NbP2O7 (Pca21) | HSE | calculated smallest direct band-gap energy Eg,dir 1.82 eV
PbU2Se5 (P21/c) | HSE | calculated smallest direct band-gap energy Eg,dir 1.68 eV